Simulation summary

compound & system & method & remark & result \\
\hline
reaction Ir(C2H4)2(Cp)* → Ir(C2H4)2* + (Cp)* on Si-terminated IrSi(011) (axes b < a < c) & - & harmonic transition-state theory on optB88-vdW//rev-vdW-DF2 & the same calculation in rev-vdW-DF2 missed its lab check on barriers; the barrier may be far too high, as the path may not begin at the reactant's lowest pose; DFT didn't follow the whole path & lg(k_fwd/s⁻¹) at 200 °C 7.6; lg(k_fwd/s⁻¹) at 300 °C 8.8; lg(k_fwd/s⁻¹) at 400 °C 9.6; log10 of the reverse rate constant in s⁻¹ at 300 °C, per site at unit coverages -4.0; log10 of the reactive sticking coefficient at 300 °C 0.0 \\
amorphous SiOₓ with x = 1.5 (modelled as Si44O66) & one HF molecule, at one cell's bottleneck, in a ring of 7 Si and 5 O atoms, centred 2.16 Å from the nearest atom of the undisturbed glass, closest contact H to O 1.61 Å & PBE0-D3(BJ) on r2SCAN+rVV10 geometries & not checked against measurements; the glass is a bond-switching model & permeation barrier (highest point on the lowest-barrier path through the glass, relative to the free gas) 0.15 eV; migration barrier from the lowest-energy site to the highest saddle point on the most favorable path through the glass 0.64 eV \\